DFT results

According to PBEsol on HSE06 geometries, a gold substitutional complexed with a tin substitutional in Si-I (charge 0, spin 1/2, about Cs symmetry, nucleus: Sn with 3 Si at 2.54 to 2.55 Å and 1 Au at 2.67 Å, part of the defect, 3.83 Å from the atom with the most spin) has a Voronoi spin population of the atom of 0.011 electrons.